| crystal | symmetry | system | functional | computed direct gap E_g,dir [eV] |
|---|---|---|---|---|
| RbKCl2 | R-3m | - | HSE12s | 6.387 |
| W4S3Se5 | P3m1 | -1.2% biaxial strain in the (0001) plane | HSE06+D3(BJ) | 1.341 |